- zinc-blende SiGe [F-43m], vacancy of Ge next to interstitial H, an ordered alloy, net spin 1 μB at charge 0 and 0 μB at charge -1: hybrid DFT (HSE06) (remark: the same atoms are lower as another defect; the spin is unsure; such values missed their lab check) effective phonon frequency ħΩ for charge state 0 in the 0/-1 configuration coordinate diagram 13 meV, Franck–Condon relaxation energy in charge state -1 after a vertical transition from charge state 0 0.35 eV, Huang–Rhys S of the final charge state -1 after a vertical transition at the geometry of charge state 0 23, effective phonon frequency ħΩ for charge state -1 in the 0/-1 configuration coordinate diagram 15 meV, full width at half maximum of the emission band at 0 K for electron capture at charge 0 0.07 eV
- rutile TiO2 [No. 136], Ru_Ti center, total magnetization (μB): 2 for q = +2, 3 for q = +1: DFT (r2SCAN) (remark: depends on the cell's size; such values missed their lab check) effective phonon frequency ħΩ for charge state +2 in the +2/+1 configuration coordinate diagram 32 meV, Franck–Condon relaxation energy in charge state +1 after a vertical transition from charge state +2 0.61 eV, Huang–Rhys S of the final charge state +1 after a vertical transition at the geometry of charge state +2 13, effective phonon frequency ħΩ for charge state +1 in the +2/+1 configuration coordinate diagram 36 meV, full width at half maximum of the emission band at 0 K for electron capture at charge +2 0.46 eV
- ZnGaInO4 [No. 10], V_Ga-Zn_Ga pair, ordered cation arrangement, net magnetization 1 μB (q = -1), 0 μB (q = -2): DFT (r2SCAN) (remark: one charge is never the lowest (negative U); the spin is unsure; the pair isn't bound at some charges; one vibration describes it poorly; such values missed their lab check) effective phonon frequency ħΩ for charge state -1 in the -1/-2 configuration coordinate diagram 17 meV, Huang–Rhys S of the final charge state -2 after a vertical transition at the geometry of charge state -1 66, effective phonon frequency ħΩ for charge state -2 in the -1/-2 configuration coordinate diagram 19 meV
- diamond-cubic Ge [No. 227], Sb_Ge-P_Ge pair, total magnetization (μB): 1 for q = +1, 0 for q = 0: hybrid DFT (HSE06) (remark: one charge is never the lowest (negative U); it has rearranged away from the named sites; the pair isn't bound at some charges; one vibration describes it poorly; such values missed their lab check) effective phonon frequency ħΩ for charge state +1 in the +1/0 configuration coordinate diagram 17 meV, effective phonon frequency ħΩ for charge state 0 in the +1/0 configuration coordinate diagram 19 meV
- m-HfO2, Lu_Hf-Lu_Hf pair, total spin moment of 1 μB in the -1 charge state and 0 μB in the -2 charge state, with a metastable structure in the -1 charge state: DFT (r2SCAN) (remark: one charge is never the lowest (negative U); the pair isn't bound at some charges; such values missed their lab check) effective phonon frequency ħΩ for charge state -1 in the -1/-2 configuration coordinate diagram 25 meV, Franck–Condon relaxation energy in charge state -2 after a vertical transition from charge state -1 0.34 eV, Huang–Rhys S of the final charge state -2 after a vertical transition at the geometry of charge state -1 5.4, effective phonon frequency ħΩ for charge state -2 in the -1/-2 configuration coordinate diagram 31 meV, full width at half maximum of the emission band at 0 K for electron capture at charge -1 0.38 eV
- β-Ga2O3, V_O-Ca_Ga pair, CN(O site) = 3 Ga at 1.91 Å on average, CN(Ga site) = 6 O at 2.00 Å on average, total moment 1 μ_B in the +2 charge state and 0 μ_B in the +1 charge state, using the metastable structure of the +2 charge state: DFT (r2SCAN) (remark: one charge would lose its carrier to a band; such values missed their lab check) effective phonon frequency ħΩ for charge state +2 in the +2/+1 configuration coordinate diagram 25 meV, Franck–Condon relaxation energy in charge state +1 after a vertical transition from charge state +2 0.41 eV, Huang–Rhys S of the final charge state +1 after a vertical transition at the geometry of charge state +2 6.7, effective phonon frequency ħΩ for charge state +1 in the +2/+1 configuration coordinate diagram 37 meV, full width at half maximum of the emission band at 0 K for electron capture at charge +2 0.41 eV
- wurtzite GaN [No. 186], F_i-Fe_Ga pair, total spin moment of 3 μB in the +1 charge state and 4 μB in the 0 charge state, with a metastable structure in the 0 charge state: DD-r2SCAN (remark: the same atoms are lower as another defect; may be a broken-symmetry spin state; the pair isn't bound at some charges; such values missed their lab check) effective phonon frequency ħΩ for charge state +1 in the +1/0 configuration coordinate diagram 29 meV, Franck–Condon relaxation energy in charge state 0 after a vertical transition from charge state +1 0.77 eV, Huang–Rhys S of the final charge state 0 after a vertical transition at the geometry of charge state +1 21, effective phonon frequency ħΩ for charge state 0 in the +1/0 configuration coordinate diagram 32 meV, full width at half maximum of the emission band at 0 K for electron capture at charge +1 0.44 eV
- zincblende GaAs [No. 216], Sn_As center, total magnetization (μB): 1 for q = 0, 0 for q = -1: hybrid DFT (HSE06) (remark: such values missed their lab check) effective phonon frequency ħΩ for charge state 0 in the 0/-1 configuration coordinate diagram 15 meV, Franck–Condon relaxation energy in charge state -1 after a vertical transition from charge state 0 0.16 eV, Huang–Rhys S of the final charge state -1 after a vertical transition at the geometry of charge state 0 8.0, effective phonon frequency ħΩ for charge state -1 in the 0/-1 configuration coordinate diagram 19 meV, full width at half maximum of the emission band at 0 K for electron capture at charge 0 0.15 eV